Computed values

| formula | symmetry | functional | heat of formation [eV per atom] | measured |
|---|---|---|---|---|
| HgAuCs | P6<sub>3</sub>/mmc | r2SCAN meta-GGA | -0.33 | - |
| orthorhombic PbF<sub>2</sub> | - | PBE0 | -2.40 | formation enthalpy -664 kJ/mol (orthorhombic) |
| Cs3Pd6Se8 | Amm2 | r2SCAN meta-GGA | -0.73 | - |
| AuZn<sub>2</sub>CsSe<sub>3</sub> | P222<sub>1</sub> | r2SCAN meta-GGA | -0.80 | - |
| Be<sub>3</sub>EuO<sub>4</sub> | P-62c | r2SCAN meta-GGA | -2.97 | - |
| NiThAs<sub>2</sub> | P4/nmm | r2SCAN meta-GGA | -0.98 | - |
| NbLiI<sub>2</sub>Br<sub>4</sub> | P1 | HSEsol | -0.96 | - |
| XeF<sub>4</sub> | P2<sub>1</sub>/c | r2SCAN+D4 | -0.73 | formation enthalpy -261.5 kJ/mol (solid, 298 K) |
| NbInNa<sub>2</sub>O<sub>2</sub> | P-6m2 | r2SCAN meta-GGA | -1.58 | - |
| RbCs<sub>2</sub>I<sub>3</sub> | P-3m1 | HSEsol | -1.66 | - |
| AuKTe | P-6m2 | r2SCAN meta-GGA | -0.77 | - |
| HgCs<sub>2</sub>As<sub>2</sub> | Pbcn | HSEsol | -0.40 | - |
| thenardite (Na2SO4) | Fddd | r2SCAN meta-GGA | -1.97 | formation enthalpy -330.48 kcal/mol (291 K) |
| Mn<sub>2</sub>CoO<sub>4</sub> | Imma | r2SCAN+rVV10 | -1.85 | - |
| OsKCs<sub>2</sub>O<sub>6</sub> | Fmm2 | HSE06 hybrid DFT | -1.19 | - |
| Cs2CuAlF6 | R-3m | r2SCAN meta-GGA | -3.01 | - |